Simulation summary

According to HSE06@PBE, the (110) surface of Pb₂MgSeTe₂ (I4mm) (d_slab = 12.6 Å) has an electron affinity (EA) of 3.7 eV.